First-principles data

Within r2SCAN meta-GGA, K2O6PuTm (space group No. 225) is found to have a NN Pu–O separation of 2.00 Å, a NN Tm–O separation of 2.20 Å and a NN K–O separation of 2.97 Å.
Within r2SCAN meta-GGA, La3PdRh8 (space group No. 166) is found to have a modulus of rigidity (G) of 41.6 GPa, a modulus of elasticity of 114 GPa, a Poisson coefficient of 0.37, a density of 10.2 g/cm3, a bulk modulus (K) of 151 GPa and an AU of 1.5.
Within r2SCAN meta-GGA, Ca3Ge2Pt2 (space group No. 57) is found to have an average Bader charge of Ca of 1.38 e, an average Bader charge of Pt of -1.37 e and an average Bader charge of Ge of -0.69 e.
CrCu2F9Tl3 (space group No. 12) was studied in r²SCAN+U, where its magnetization M equals 0.27 Bohr magnetons per atom.
Within r²SCAN+U, Sr2FeAs2O6 (space group C2/m) is found to have a NN As–O separation of 1.72 Å, a NN Fe–O separation of 2.04 Å and a NN Sr–O separation of 2.41 Å.
Ge2Sc7Te2 (space group No. 44) was studied in r2SCAN meta-GGA, where its Sc 3d partial density of states at the Fermi level per eV per Sc atom equals 0.72, its Ge 4s partial density of states at the Fermi level per eV per Ge atom equals 0.008, its Ge 4p partial density of states at the Fermi level per eV per Ge atom equals 0.098, its Te 5s partial density of states at the Fermi level per eV per Te atom equals 0.006 and its Te 5p partial density of states at the Fermi level per eV per Te atom equals 0.057.
Al5As2PSe3 (space group No. 25) was studied in r2SCAN meta-GGA, where its stiffness matrix element C44 equals 35.4 GPa, its stiffness matrix element C55 equals 44.4 GPa and its stiffness matrix element C66 equals 15.9 GPa.
Within r2SCAN meta-GGA, La2RhZn16 (space group No. 160) is found to have an average Bader charge of La of 1.41 e, an average Bader charge of Rh of -0.79 e and an average Bader charge of Zn of -0.13 e.
Within r2SCAN meta-GGA, HfTi5 (space group No. 71) is found to have a real permittivity ε′ at 633 nm of 0.58 and an absorptive part ε2 of the complex permittivity for 633 nm light of 30.
Co4Mg9Sc11 (space group No. 65) was studied in r2SCAN meta-GGA, where its NN Sc–Co separation equals 2.64 Å, its NN Mg–Co separation equals 2.72 Å and its NN Sc–Mg separation equals 3.00 Å.
Within r2SCAN meta-GGA, InMg5Sc2 (space group No. 38) is found to have a formation energy of -0.16 eV/atom.
CrHf3Ni12 (space group No. 123) was studied in r2SCAN meta-GGA, where its formation energy equals -0.34 eV/atom.
Hf3Ir2Si3 (space group No. 63) was studied in r2SCAN meta-GGA, where its real permittivity ε′ at 633 nm equals 7.5 and its absorptive part ε2 of the complex permittivity for 633 nm light equals 18.
Na3Li2I3Br2 (space group I4/mmm) was studied in r²SCAN+rVV10, where its NN Li–Br separation equals 2.52 Å, its NN Na–Br separation equals 2.98 Å and its NN Na–I separation equals 3.10 Å.
Within r²SCAN+rVV10, PrRb2S4U (space group No. 10) is found to have an average volume per atom of 29.1 A^3/atom.
AlAu6Ba (space group No. 123) was studied in r2SCAN meta-GGA, where its interband contribution to ε2 at 0.5 eV equals 77, its interband contribution to ε2 at 0.75 eV equals 69, its interband contribution to ε2 at 1 eV equals 37, its interband contribution to ε2 at 1.25 eV equals 23, its interband contribution to ε2 at 1.5 eV equals 15 and its interband contribution to ε2 at 2 eV equals 9.6.